Mg on Hf's site next to Ti on Hf's site in monoclinic HfO2 in P21/c (net spin 1 μB at charge -1 and 0 μB at charge -2) was studied in HSE06 hybrid DFT (remark: one charge is never the lowest (negative U); the host also self-traps holes; from an extrapolated curve; such barriers missed their lab check, and real ones can be far lower), where its classical hole capture barrier at charge -2 from the configuration coordinate diagram equals 0.00 eV and its Marcus-theory energy barrier to hole capture, initial charge -2 equals 0.01 eV.